Simulation summary

(001) monoclinic Ni₃Sn₄ surface in C2/m, 10.0 Å slab / DFT-PBE / density of states within about 0.2 eV of the Fermi level: 0.582 states/eV per atom
6R-CaSi2 in R-3m, Ga substituting for Si (site 1 of 2), 1 in 16 / DFT-r2SCAN / density of states within about 0.4 eV of the Fermi level: 0.133 states/eV per atom